First-principles data

Within DFT (PBEsol), InGa5Sb6 (P31m) is found to have a lowest optical phonon at the zone centre (negative if imaginary) of 34.97 cm⁻¹, a mean lattice thermal conductivity at 300 K of 13.79 W/(m K), a lattice thermal conductivity across the c axis at 300 K of 13.57 W/(m K), a lattice thermal conductivity along the c axis at 300 K of 14.21 W/(m K) and a mean lattice thermal conductivity at 300 K with a single isotope of each element of 13.94 W/(m K).
Within DFT (PBEsol), HfV2WO10 (P4) is found to have an elastic constant C33 of 211.4 GPa, an elastic constant C44 of 30.55 GPa, a Poisson's ratio (Hill average) of 0.300, a longitudinal speed of sound in a polycrystal of 5.628 km/s, a transverse speed of sound in a polycrystal of 3.008 km/s and an elastic Debye temperature of 421.1 K.
Sm2Rh6BC (Fm-3m) was studied in PBEsol+SOC, where its net magnetic moment equals 0.98 μB/atom.
Within DFT-LDA, CaGaH5 (P21) ((001) in-plane biaxial strain of +3%) is found to have a volume of 10.1 Å³/atom.
Within DFT-LDA, VPd2Au (P4/mmm) is found to have a volume of 14.4 Å³/atom.
Within DFT (r2SCAN), CaCoF6 (R-3m) (on the lattice of BaCoF6) is found to have a net magnetic moment of 0.62 μB/atom.
Within PET-OMat-S (machine-learned potential), Co3Ag2Cu (C2/m) (in the Co3Ag2Al lattice) (remark: without LO-TO splitting) is found to have a highest zone-center phonon frequency of 230 cm-1.
Cs2NaNbSe4 (I-42m) was studied in hybrid DFT (HSE06), where its mean electron effective mass equals 0.79 m_e.